Calculated properties

According to rev-vdW-DF2, HfCl4 on clean NiSi(010) (Pnma setting, b the shortest axis) (not dissociated, surface concentration 0.89E14 cm-2) (remark: may include a relaxation of the slab itself; the thin slab distorts; the surface is metastable, as it has a lower form) has a shortest bond from adsorbate Hf to surface Ni of 2.44 Å.